First-principles data

With GGA-PBEsol, we obtain for the Al surface vacancy on Al/Sc-terminated L1_2-Al₃Sc(111) (ideal cut) (remark: the same calculation in r2SCAN missed its lab check on pure metals' adatoms) a migration barrier of 1.21 eV and an activation energy of diffusion, formation plus migration (stoichiometric crystal at 300 °C) of 2.28 eV. Calculations on Ru diffusing by the vacancy mechanism in copper dialuminide in I4/mcm (on Al's site, paired with a vacancy of Al) with r²SCAN (remark: not checked against measurements; an upper bound; activation energies built on it missed their lab check) yield a migration barrier (in all three dimensions) of 1.19 eV and a top of the highest hop in which the guest moves (above the lowest guest-vacancy pair) of 1.10 eV.